With HSE06, we obtain for Nb3Ge (Cmcm) a density of states within about 0.4 eV of the Fermi level of 0.490 states/eV per atom.
Calculations on La5P4Sb (C2/m) with r2SCAN+SOC yield a density of states within about 0.4 eV of the Fermi level of 0.126 states/eV per atom.
With WC, we obtain for a (1 0 0)-oriented Mg2IrSi2 surface (P4/mbm) (15.5 Å film) a work function of 4.1 eV.
With optB86b-vdW, we obtain for TaWN2 (Cmc2_1) a density of states within about 0.4 eV of the Fermi level of 0.409 states/eV per atom.
Calculations on Hf2TaMoSi2 (Pmc2_1) with rMS-RPBEl yield a density of states within about 0.4 eV of the Fermi level of 0.292 states/eV per atom.
With rVV10, we obtain for a neutral Te interstitial in TiMo3S6Te2 (P1) (24-atom cell) (remark: doubtful: the cells may differ in a second way, such as a distortion that only some of them made, so their differences needn't come from the stated change) a density of states within about 0.4 eV of the Fermi level of 0.395 states/eV per atom.
With HISS, we obtain for a neutral Nb vacancy (site 2 of 5) in Nb14WFe (P4/mmm) (32-atom cell) a density of states within about 0.4 eV of the Fermi level of 0.810 states/eV per atom.
Calculations on TaW2ReSe8 (Pmm2) with HSE06+D3(BJ) yield a volume of 19 Å³ per atom.
Calculations on a two-dimensional crystal of Zr4SnSe10 with r2SCAN+rVV10+SOC yield an electron affinity of 5.4 eV.
Calculations on a (1 0 0)-oriented Ag4Al3 surface (Immm) (7.6 Å film) with PBEsol yield a surface energy of 1.1 J/m².
Calculations on neutral H at an interstitial site (H_{i}) in In2Ga5As6Sb (Cm) (42-atom cell, from the pure elements) with MACE-MPA-0+D3(BJ) (machine-learned potential) yield a formation energy of 1.1 eV.
Calculations on the (010) surface of K2VCl3F (Immm) (12.2 Å film) with r2SCAN+rVV10 (remark: not the ground state) yield a largest spin moment on one atom of 2.407 μB.
Calculations on a Ge atom occupying an In lattice site (Ge_{In}) in Mg3In (P6_3/mmc) (1 in 12) with PBEsol (remark: doubtful) yield a substitution energy of 0.1 eV.
With MACE-MPA-0 (machine-learned potential), we obtain for Sr6GeO8 (Fm-3m) a formation energy of -2.6 eV per atom.
Calculations on BaPtAuAsSb (P4/nmm) with rSCAN (remark: doubtful: it includes the strain energy of another functional's geometry) yield a formation energy of -0.8 eV per atom.
With HSE06, we obtain for a Sn atom occupying a Ti lattice site (Sn_{Ti}) in CaTi2O4 (Cmcm) (1 in 12) a density of states within about 0.4 eV of the Fermi level of 0.063 states/eV per atom.